{"compound": "orthorhombic Ca3Pd2Pt", "space_group": "Cmmm", "method": "r²SCAN", "Im ε_inter at ħω = 0.5 eV": 50, "Im ε_inter at ħω = 0.75 eV": 48, "Im ε_inter at ħω = 1 eV": 63, "Im ε_inter at ħω = 1.25 eV": 36, "Im ε_inter at ħω = 1.5 eV": 22, "Im ε_inter at ħω = 2 eV": 9.6}
{"compound": "AuGe3Te4", "space_group": "Amm2", "method": "r2SCAN+rVV10", "per-atom electron population of the occupied Au(5d) states": 9.7, "normalized first moment of the occupied Au 5d projected density of states about EF [eV]": -4.30, "per-atom electron population of the occupied Ge(4s) states": 1.8, "normalized first moment of the occupied Ge 4s projected density of states about EF [eV]": -7.72, "per-atom electron population of the occupied Ge(4p) states": 2.3, "per-atom electron population of the occupied Te(5s) states": 1.8}
{"compound": "tetragonal AgAu14Al", "space_group": "P4/mmm", "method": "r²SCAN", "λ at the reflectance dip [nm]": 490, "reflectance at the dip [%]": 40}
{"compound": "BiMgCoO5", "space_group": "P21/c", "method": "r2SCAN+U", "magnitude of CQ(Mg) [MHz]": 4.45, "position of the highest-frequency peak in the magnesium NQR spectrum [MHz]": 1.20, "principal component of the electric field gradient at the cobalt site [×10²¹ V/m²]": 15.9, "Co-site field-gradient asymmetry parameter": 0.36, "magnitude of CQ(Co) [MHz]": 161, "position of the highest-frequency peak in the cobalt NQR spectrum [MHz]": 34.1}
{"compound": "VPd2Au2", "space_group": "I4/mmm", "method": "r²SCAN", "reflectance at 450 nm [%]": 54, "reflectance at 550 nm [%]": 64, "reflectance at 633 nm [%]": 64, "reflectance at 650 nm [%]": 64}
{"compound": "triclinic GaPOS3", "space_group": "P1", "method": "r²SCAN", "distance to the convex hull [meV/atom]": 61, "cohesion energy [eV/atom]": 3.90, "ρ [g/cm3]": 2.79}
{"compound": "orthorhombic Ca2NiSn3", "space_group": "Fmmm", "method": "r²SCAN", "bare Drude plasma energy [eV]": 3.11, "minimum unscreened ħω_p over polarizations [eV]": 2.82, "first (lowest) plasmon energy [eV]": 12.54, "localized surface plasmon resonance quality factor −ε1/ε2 at 633 nm": 0.00, "solar absorptivity of the opaque material [%]": 52, "light transmittance τv of a 10 nm layer [%]": 31}
{"compound": "tetragonal FeRh5Zn2", "space_group": "I4/mmm", "method": "r²SCAN", "incompressibility [GPa]": 216}
{"compound": "monoclinic Li2PbMg3O6", "space_group": "C2/m", "method": "r2SCAN shifted to the HSE06 gap", "long-wavelength refractive index": 1.89, "optical permittivity ε_opt": 3.59, "index of refraction n for 589 nm light": 1.94, "Δn (long-wavelength limit)": 0.059, "589 nm birefringence": 0.067, "reciprocal dispersive power": 24}
{"compound": "monoclinic Bi3MnSe6", "space_group": "P21/m", "method": "r2SCAN+rVV10", "Js [T]": 0.17, "spin polarization P at the Fermi energy [%]": 100}
{"compound": "ThPtAl4Ge2", "space_group": "R-3m", "method": "r²SCAN", "nearest-neighbour Pt–Al distance [Å]": 2.50, "nearest-neighbour Al–Ge distance [Å]": 2.60, "nearest-neighbour Th–Ge distance [Å]": 3.04}
{"compound": "orthorhombic SrCuMnSe3", "space_group": "Cmcm", "method": "r²SCAN", "net magnetization [μB per atom]": 0.67}